Relaxed structures from a DFT study of atomic H adsorbed on Al-terminated Al3Ta(110) precovered with 3.6 N(CH3)2 per nm²

They can include metastable forms and reference structures, such as a clean host or a free molecule. Learned potentials proposed many of the starting structures, and made any amorphous part.

A slab (Al66C10H31N5Ta18), relaxed in rev-vdW-DF2 with the first 48 atoms held:
130
Lattice="10.8783 0 0 -2.7196 12.8247 0 0 0 25" pbc="T T F"
Al 1.36 2.138 6
Al 4.079 2.138 6
Al 6.799 2.138 6
Al 9.518 2.138 6
Al -1.36 6.412 6
Al 1.36 6.412 6
Al 4.079 6.412 6
Al 6.799 6.412 6
Al -1.36 10.687 6
Al 1.36 10.687 6
Al 4.079 10.687 6
Al 6.799 10.687 6
Al 0 0 7.36
Ta 2.72 0 7.36
Al 5.439 0 7.36
Ta 8.159 0 7.36
Ta 0 4.275 7.36
Al 2.72 4.275 7.36
Ta 5.439 4.275 7.36
Al 8.159 4.275 7.36
Al 0 8.55 7.36
Ta 2.72 8.55 7.36
Al 5.439 8.55 7.36
Ta 8.159 8.55 7.36
Al 1.36 2.138 8.72
Al 4.079 2.138 8.72
Al 6.799 2.138 8.72
Al 9.518 2.138 8.72
Al -1.36 6.412 8.72
Al 1.36 6.412 8.72
Al 4.079 6.412 8.72
Al 6.799 6.412 8.72
Al -1.36 10.687 8.72
Al 1.36 10.687 8.72
Al 4.079 10.687 8.72
Al 6.799 10.687 8.72
Ta 0 0 10.079
Al 2.72 0 10.079
Ta 5.439 0 10.079
Al 8.159 0 10.079
Al 0 4.275 10.079
Ta 2.72 4.275 10.079
Al 5.439 4.275 10.079
Ta 8.159 4.275 10.079
Ta 0 8.55 10.079
Al 2.72 8.55 10.079
Ta 5.439 8.55 10.079
Al 8.159 8.55 10.079
Al 1.366 2.146 11.443
Al 4.077 2.14 11.436
Al 6.803 2.148 11.438
Al -1.349 6.42 11.425
Al 1.344 6.419 11.428
Al 4.073 6.419 11.408
Al 6.795 6.422 11.403
Al -1.364 10.695 11.442
Al 1.365 10.694 11.444
Al 4.074 10.689 11.428
Al 6.802 10.69 11.42
Al 9.516 2.143 11.464
Ta -0.013 4.265 12.735
Ta 2.718 8.529 12.735
Ta 8.154 8.528 12.74
Ta 8.175 0.004 12.792
Ta 5.42 4.271 12.769
Ta 0.009 12.796 12.754
Al 0.035 0.007 12.9
Al 2.697 4.282 12.926
Al 8.148 4.309 12.898
Al -0.002 8.575 12.943
Al 5.44 0.011 12.976
Al 5.433 8.569 13.041
Al 4.072 6.425 14.028
Al 6.78 6.431 14.022
Al 4.038 2.149 14.149
Al 6.748 2.223 14.148
Al -1.349 6.426 14.138
Al 1.334 6.421 14.142
Al 4.075 10.708 14.135
Al 6.796 10.705 14.112
Al 1.351 2.172 14.181
Al 9.477 2.267 14.215
Al -1.386 10.696 14.182
Al 1.388 10.682 14.187
H 8.75 0.526 14.446
N 2.744 2.335 15.686
N 8.042 2.458 15.688
H 8.099 4.584 15.728
N -0.011 6.584 15.669
N 2.79 10.755 15.69
N 8.068 10.822 15.663
H 2.755 4.455 15.827
H -0.024 0.109 15.887
H -0.022 8.703 15.864
H 5.433 0.032 15.965
H -0.001 4.495 16.05
H 2.882 8.651 15.955
H 7.982 8.724 15.976
H 2.706 0.255 16.085
H 8.024 0.411 16.248
C 7.904 3.738 16.401
C 2.865 3.572 16.473
C -0.025 7.801 16.495
C 8.045 12.027 16.505
C 2.742 1.207 16.634
C 0.002 5.444 16.605
C 2.947 9.57 16.555
C 7.918 9.655 16.556
C 2.771 11.935 16.564
C 7.996 1.401 16.717
H 6.881 3.856 16.807
H 3.856 3.628 16.962
H -0.924 7.819 17.134
H 3.932 9.589 17.062
H 6.936 9.683 17.069
H 7.103 12.081 17.079
H 8.617 3.783 17.241
H 0.899 5.488 17.247
H 0.858 7.826 17.155
H 1.9 11.899 17.243
H -1.998 12.01 17.226
H 3.682 11.973 17.188
H 3.652 1.228 17.261
H 1.868 1.273 17.308
H 7.069 1.488 17.313
H 2.091 3.606 17.259
H -0.882 5.483 17.266
H 2.166 9.555 17.335
H 8.705 9.66 17.332
H 8.853 1.499 17.409

A slab (Al66C10H31N5Ta18), relaxed in rev-vdW-DF2 with the first 48 atoms held:
130
Lattice="10.8783 0 0 -2.7196 12.8247 0 0 0 25" pbc="T T F"
Al 1.36 2.138 6
Al 4.079 2.138 6
Al 6.799 2.138 6
Al 9.518 2.138 6
Al -1.36 6.412 6
Al 1.36 6.412 6
Al 4.079 6.412 6
Al 6.799 6.412 6
Al -1.36 10.687 6
Al 1.36 10.687 6
Al 4.079 10.687 6
Al 6.799 10.687 6
Al 0 0 7.36
Ta 2.72 0 7.36
Al 5.439 0 7.36
Ta 8.159 0 7.36
Ta 0 4.275 7.36
Al 2.72 4.275 7.36
Ta 5.439 4.275 7.36
Al 8.159 4.275 7.36
Al 0 8.55 7.36
Ta 2.72 8.55 7.36
Al 5.439 8.55 7.36
Ta 8.159 8.55 7.36
Al 1.36 2.138 8.72
Al 4.079 2.138 8.72
Al 6.799 2.138 8.72
Al 9.518 2.138 8.72
Al -1.36 6.412 8.72
Al 1.36 6.412 8.72
Al 4.079 6.412 8.72
Al 6.799 6.412 8.72
Al -1.36 10.687 8.72
Al 1.36 10.687 8.72
Al 4.079 10.687 8.72
Al 6.799 10.687 8.72
Ta 0 0 10.079
Al 2.72 0 10.079
Ta 5.439 0 10.079
Al 8.159 0 10.079
Al 0 4.275 10.079
Ta 2.72 4.275 10.079
Al 5.439 4.275 10.079
Ta 8.159 4.275 10.079
Ta 0 8.55 10.079
Al 2.72 8.55 10.079
Ta 5.439 8.55 10.079
Al 8.159 8.55 10.079
Al 1.366 2.147 11.437
Al 4.081 2.145 11.434
Al 6.804 2.15 11.446
Al -1.355 6.419 11.446
Al 1.347 6.417 11.434
Al 4.076 6.422 11.429
Al 6.787 6.427 11.441
Al -1.367 10.688 11.424
Al 1.358 10.697 11.409
Al 4.078 10.689 11.399
Al 6.807 10.684 11.413
Al 9.514 2.139 11.465
Ta 5.417 4.288 12.732
Ta 8.155 8.537 12.73
Ta 0.009 12.803 12.732
Ta -0.017 4.245 12.764
Ta 2.716 8.54 12.775
Ta 5.464 12.801 12.8
Al -0.012 8.551 12.925
Al 5.442 8.553 12.904
Al -2.673 12.809 12.855
Al 2.703 4.292 12.964
Al 8.133 4.338 12.959
Al 5.44 0.041 13.071
Al 1.358 10.697 14.031
Al 4.05 10.677 14.02
Al 4.058 2.187 14.138
Al 4.074 6.445 14.14
Al -1.368 10.69 14.137
Al 6.827 10.665 14.113
Al 1.36 2.116 14.17
Al 9.45 2.244 14.223
Al 6.727 2.253 14.151
Al 1.327 6.428 14.156
Al -1.354 6.474 14.192
Al 6.766 6.474 14.185
H 8.964 0.473 14.385
N 8.136 10.881 15.643
N 2.744 2.203 15.676
N 8.028 2.316 15.7
N 0.04 6.631 15.698
N 5.36 6.678 15.678
H -0.004 0.178 15.803
H 0.055 8.752 15.82
H 5.397 8.799 15.79
H 2.865 0.097 15.929
H 8.128 4.429 15.913
H 2.644 4.301 15.967
H 7.822 0.226 16.058
H -0.012 4.556 16.117
H 5.351 4.611 16.113
H 8.159 8.798 16.055
C 5.246 7.928 16.444
C 8.092 12.111 16.446
C 2.926 1.014 16.532
C 8.052 3.525 16.536
C 0.161 7.875 16.475
C 7.825 1.172 16.614
C 2.709 3.375 16.559
C 5.316 5.571 16.646
C 8.15 9.755 16.598
C 0.031 5.513 16.657
H 4.243 8.018 16.902
H 3.917 1.042 17.026
H 1.151 7.934 16.966
H 7.156 12.157 17.028
H 6.855 1.274 17.138
H 7.137 3.593 17.148
H 1.836 3.323 17.235
H 3.617 3.418 17.184
H 8.915 3.494 17.225
H 4.388 5.618 17.245
H -1.835 9.815 17.244
H -1.943 12.135 17.158
H 2.156 0.987 17.322
H 0.941 5.533 17.285
H -0.843 5.59 17.331
H 6.17 5.634 17.345
H -0.615 7.918 17.258
H 5.999 7.954 17.251
H 7.261 9.794 17.251
H 8.62 1.144 17.381

A slab (Al66C10H31N5Ta18), relaxed in rev-vdW-DF2 with the first 48 atoms held:
130
Lattice="10.8783 0 0 -2.7196 12.8247 0 0 0 25" pbc="T T F"
Al 1.36 2.138 6
Al 4.079 2.138 6
Al 6.799 2.138 6
Al 9.518 2.138 6
Al -1.36 6.412 6
Al 1.36 6.412 6
Al 4.079 6.412 6
Al 6.799 6.412 6
Al -1.36 10.687 6
Al 1.36 10.687 6
Al 4.079 10.687 6
Al 6.799 10.687 6
Al 0 0 7.36
Ta 2.72 0 7.36
Al 5.439 0 7.36
Ta 8.159 0 7.36
Ta 0 4.275 7.36
Al 2.72 4.275 7.36
Ta 5.439 4.275 7.36
Al 8.159 4.275 7.36
Al 0 8.55 7.36
Ta 2.72 8.55 7.36
Al 5.439 8.55 7.36
Ta 8.159 8.55 7.36
Al 1.36 2.138 8.72
Al 4.079 2.138 8.72
Al 6.799 2.138 8.72
Al 9.518 2.138 8.72
Al -1.36 6.412 8.72
Al 1.36 6.412 8.72
Al 4.079 6.412 8.72
Al 6.799 6.412 8.72
Al -1.36 10.687 8.72
Al 1.36 10.687 8.72
Al 4.079 10.687 8.72
Al 6.799 10.687 8.72
Ta 0 0 10.079
Al 2.72 0 10.079
Ta 5.439 0 10.079
Al 8.159 0 10.079
Al 0 4.275 10.079
Ta 2.72 4.275 10.079
Al 5.439 4.275 10.079
Ta 8.159 4.275 10.079
Ta 0 8.55 10.079
Al 2.72 8.55 10.079
Ta 5.439 8.55 10.079
Al 8.159 8.55 10.079
Al 1.373 2.143 11.426
Al 4.067 2.143 11.428
Al 6.798 2.144 11.406
Al 9.519 2.146 11.405
Al -1.354 6.42 11.435
Al 1.351 6.418 11.442
Al 4.087 6.411 11.438
Al 6.795 6.414 11.432
Al -1.363 10.701 11.446
Al 1.365 10.693 11.449
Al 4.074 10.691 11.416
Al 6.802 10.696 11.413
Ta 5.441 4.25 12.735
Ta -0.002 4.252 12.739
Ta 8.16 8.547 12.73
Ta 0.002 12.816 12.727
Ta 2.717 8.513 12.757
Ta 5.438 12.794 12.821
Al 0.019 0.028 12.905
Al 5.42 0.016 12.915
Al 2.719 4.299 12.941
Al 8.159 4.307 13.047
Al -0.003 8.579 12.978
Al 5.44 8.564 12.961
Al 6.798 2.161 14.028
Al 9.518 2.165 14.028
Al 1.376 2.146 14.139
Al 4.065 2.143 14.138
Al -1.367 6.461 14.141
Al 6.81 6.455 14.136
Al 3.985 10.644 14.093
Al 6.888 10.654 14.087
Al 1.323 6.41 14.181
Al 4.109 6.405 14.176
Al 1.356 10.749 14.189
Al -1.355 10.757 14.181
H 5.447 11.961 14.557
N 2.72 2.296 15.663
N -0.061 6.507 15.688
N 5.498 6.493 15.678
N 2.814 10.908 15.685
N 8.062 10.936 15.671
H 5.596 0.205 15.8
H 10.725 0.234 15.778
H 2.718 4.412 15.876
H 5.609 4.388 15.938
H 2.723 0.203 16.023
H -0.18 4.405 15.964
H 0.029 8.612 15.951
H 5.416 8.592 15.963
H 2.72 8.834 16.103
H 8.158 8.868 16.101
C 7.909 12.183 16.436
C 2.716 3.505 16.499
C 5.668 5.306 16.539
C 2.965 12.152 16.456
C 2.724 1.147 16.588
C -0.231 5.328 16.559
C -0.032 7.694 16.554
C 5.473 7.668 16.558
C 2.768 9.791 16.644
C 8.11 9.827 16.638
H 3.955 12.191 16.949
H 6.913 12.227 16.918
H 6.655 5.332 17.043
H 1.822 3.521 17.145
H 9.665 5.362 17.069
H 1.834 1.18 17.242
H 3.617 1.182 17.237
H 3.604 3.522 17.153
H 4.599 7.625 17.233
H -0.942 7.741 17.178
H 0.84 7.655 17.232
H 6.382 7.704 17.183
H -2.204 12.246 17.228
H 2.191 12.215 17.241
H 0.553 5.307 17.337
H 4.89 5.284 17.322
H 3.664 9.795 17.291
H 7.214 9.837 17.285
H -1.88 9.922 17.29
H 1.881 9.881 17.298
